{"compound": "WC-type zirconium monotelluride(11-20) surface", "system": "film thickness 11.4 Å", "method": "DFT (PBE)", "mean distance to the nearest neighbour [Å]": 2.901, "distance between the film's outermost nuclei [Å]": 10.17, "shortest distance between two atoms [Å]": 2.864}
{"compound": "trigonal ordered TiSnS3.5Se0.5", "space_group": "P3m1", "system": "Al substitutional on Sn (site 2 of 2), on 1 of 6 sublattice sites", "method": "DFT (PBE)", "remark": "doubtful: the moment doesn't fit the electron count, so bands are partly filled on this k-mesh", "net spin moment of the cell [μB]": 0.614, "largest spin moment on one atom [μB]": 0.051}
{"compound": "rhombohedral InAl2ScO6", "space_group": "R3", "method": "DFT (PBEsol)", "formation energy [eV per atom]": -2.8}
{"compound": "trigonal MoTaS2Se2", "space_group": "P3m1", "system": "Cl substitutional on S (next to 3 Mo), biaxial ε∥ = -1.5% on (0001), 12.5% Cl", "method": "r2SCAN+rVV10", "remark": "doubtful: the average over energy may be far from the value at the Fermi level itself, and can even change the other way", "density of states within about 0.4 eV of the Fermi level [states/eV per atom]": 0.421}
{"compound": "alpha′-Ag3In", "space_group": "Pm-3m", "system": "(111) surface, 4.9 Å film", "method": "r2SCAN+D4", "work function [eV]": 4.2}
{"compound": "BiSbTe3", "space_group": "R3m", "system": "sheet, 2 layers", "method": "r2SCAN+rVV10", "remark": "doubtful", "ionization potential [eV]": 5.0}
{"compound": "In2Ga3AlP6", "space_group": "Pm", "method": "optB88-vdW", "hole mass (harmonic mean over directions) [m_e]": 0.200}
{"compound": "GaCsS2-mC16(001) surface", "system": "film thickness 11.0 Å", "method": "HSE06@PBE", "electron affinity [eV]": 2.2}
{"compound": "WCr2P3", "space_group": "P-6m2", "system": "Nb substituting for Cr, 1 in 8", "method": "r2SCAN+rVV10", "density of states within about 0.4 eV of the Fermi level [states/eV per atom]": 0.500}
{"compound": "tetragonal ordered Hf0.4Zr0.2Ti0.4N", "space_group": "I4/mmm", "system": "O substitutional on N (next to 4 Hf, 1 Ti and 1 Zr), doped with 20% oxygen", "method": "rSCAN", "density of states within about 0.4 eV of the Fermi level [states/eV per atom]": 0.337}
{"compound": "rocksalt niobium carbide", "method": "DFT (PBE)", "density of states within about 0.2 eV of the Fermi level [states/eV per atom]": 0.370, "mean Fermi velocity [10⁵ m/s]": 8.035}
{"compound": "monoclinic NaAuO2 (sodium aurate)", "space_group": "C2/m", "system": "(100) facet, film thickness 6.0 Å", "method": "DFT (PBE)", "surface energy [J/m²]": 0.2}
{"compound": "rhombohedral ordered In0.5Ga0.5S0.5Se0.5", "space_group": "R3m", "method": "PBE+D3(BJ)", "remark": "without LO-TO splitting", "highest zone-center phonon frequency [cm⁻¹]": 297}
{"compound": "rhombohedral AgIrLa2Sb2", "space_group": "R3m", "method": "MACE-MPA-0 (machine-learned potential)", "formation energy [eV per atom]": -0.8}
{"compound": "orthorhombic Ti3NbC2Si2", "space_group": "Pmm2", "system": "neutral Ti vacancy (site 1 of 3), 32-atom cell, chemical potentials of the pure elements", "method": "PET-OMAD-S (machine-learned potential)", "formation energy [eV]": 3.5}
{"compound": "Cd3MgSe4", "space_group": "R-3m", "method": "TPSS", "density of states within about 0.4 eV of the Fermi level [states/eV per atom]": 0.183}
{"compound": "vacancy-ordered double perovskite rubidium hexabromostannate", "space_group": "Fm-3m", "system": "Cs substitutional on Rb, on 1 of 8 sublattice sites", "method": "PET-MAD-S 1.6 (machine-learned potential)", "substitution energy [eV]": -0.2}
{"compound": "orthorhombic copper germanium selenide(100) surface", "system": "film thickness 7.9 Å", "method": "r2SCAN meta-GGA", "density of states within about 0.2 eV of the Fermi level [states/eV per atom]": 0.110}
{"compound": "CaF2", "space_group": "Fm-3m", "observed": "a = 5.46 Å (host lattice for dilute Eu2+ doping)", "method": "DFT (PBEsol)", "lattice constant a [Å]": 5.427}
{"compound": "monoclinic Si2CO6", "space_group": "C2", "system": "N substitutional on C, on 1 of 4 sublattice sites", "method": "HSE06@PBE", "remark": "doubtful", "calculated widest gap near the Fermi level [eV]": 2.788, "net spin moment of the cell [μB]": 1}
{"compound": "cubic ordered Ti3Al0.75In0.25N", "space_group": "Im-3m", "method": "MACE-MPA-0 (machine-learned potential)", "bulk modulus [GPa]": 143}
{"compound": "Cu (copper)", "system": "slab cut parallel to the (0001) plane, slab thickness of about 14 Å", "method": "optB88-vdW", "work function [eV]": 5.1}
{"compound": "monoclinic Cu6Ni", "space_group": "C2/m", "method": "PET-OMat-S (machine-learned potential)", "shear modulus (Hill average) [GPa]": 55.86, "Young's modulus (Hill average) [GPa]": 149.3, "Poisson's ratio (Hill average)": 0.337, "longitudinal speed of sound in a polycrystal [km/s]": 5.023, "transverse speed of sound in a polycrystal [km/s]": 2.492, "elastic Debye temperature [K]": 367.8}
{"compound": "alpha-sodium disulfide(10-10) surface", "system": "film thickness 17.6 Å", "method": "PW91", "electron affinity [eV]": 3.4}
{"compound": "monoclinic ordered PbS0.25Se0.5Te0.25", "space_group": "Cm", "method": "WC", "remark": "doubtful: it includes the strain energy of another functional's geometry", "formation energy [eV per atom]": -0.4}
{"compound": "hexagonal tungsten disilicide(0001) surface", "space_group": "P6222", "system": "film thickness 11.0 Å", "method": "RPBE", "remark": "doubtful: it includes the strain energy of another functional's geometry", "surface energy [J/m²]": 1.8}
{"compound": "CdAlCrS4", "space_group": "Imma", "method": "DFT (PBE)", "bulk modulus [GPa]": 81}
{"compound": "purple plague (AuAl2)", "method": "DFT (PBE)", "density of states within about 0.4 eV of the Fermi level [states/eV per atom]": 0.295}
{"compound": "CsY2CAs", "space_group": "P4mm", "system": "under +1% of biaxial strain in the (001) plane (on the ordered crystal's own axes)", "method": "DFT (PBE)", "calculated widest gap near the Fermi level [eV]": 0.434, "calculated gap between filled and empty levels [eV]": 0.434}
{"compound": "monoclinic ordered Ge2.5Si0.5N4", "space_group": "Pm", "method": "B3LYP", "calculated widest gap near the Fermi level [eV]": 4.508, "calculated gap between filled and empty levels [eV]": 4.508}
{"compound": "NbVO5", "space_group": "Cm", "system": "(010) surface, 9.3 Å film", "method": "RPBE", "remark": "doubtful: it includes the strain energy of another functional's geometry", "surface energy [J/m²]": 0.4}
{"compound": "monoclinic W3S4Se2", "space_group": "Cm", "method": "GFN1-xTB (tight binding)", "bulk modulus [GPa]": 62}